First-principles data

rutile tin(IV) oxide, migration of the Ru interstitial, path: the lowest for long-range travel, charge +2; DFT-r2SCAN (remark: a change of spin could lower the barrier; a rival form or path lies close; not checked against measurements); pressure derivative of the migration barrier, dE_m/dP 3.6 Å³